DFT results

(101) face of alpha-cristobalite SiO2 carrying 4.9 hydroxyls per square nanometre as single silanols, C atom (in a molecule with no bond to the surface; bonded to 3 H and C; one of 2 alike) of intact adsorbed Et2S, areal coverage of 0.61 per square nanometer by r2SCAN ΔSCF on r2SCAN+rVV10 geometries (remark: not checked against measurements) -> core-level C 1s binding-energy shift (relative to C bonded to 3 H and C in gaseous Et2S) -0.44 eV, initial-state part of the C 1s shift (relative to C bonded to 3 H and C in gaseous Et2S) 0.20 eV, final-state (screening) part of the C 1s shift (relative to C bonded to 3 H and C in gaseous Et2S) -0.64 eV
hydroxylated m-HfO2(-111) with 2.3 terminal OH, 2.3 bridging OH and 2.3 H2O per nm², C atom (in C8H25N4Sn; bonded to 3 H and N; C-N 1.45 Å; one of 6 alike) of reacted Sn(NMe2)4 (turned into C8H25N4Sn (with H from the slab, on Hf and O)), areal coverage of 0.76 per square nanometer by HSE06 ΔSCF on r2SCAN+rVV10 geometries (remark: not checked against measurements; other products may be lower) -> C 1s core-level shift relative to C bonded to 3 H and N in gas-phase Sn(NMe2)4 -0.72 eV